Simulation summary

At the r²SCAN level, tetragonal YSbTe (P4/nmm) shows a shear modulus of elasticity of 30 GPa and a Young modulus of 78 GPa.

According to HSE, Li4Pd5O12 (C2/c) has a calculated E_gap of 2.51 eV.

According to r²SCAN, orthorhombic TaNbCo (Fmmm) has a cell volume per atom of 15.3 Å^3/atom.

At the r²SCAN level, orthorhombic LaAuOSe (Cmme) shows a cell volume per atom of 20.8 Å^3/atom.